Hg5S3Se2 [C2] by TM (remark: doubtful: it includes the strain energy of another functional's geometry) -> formation energy from the elements -0.11 eV atom⁻¹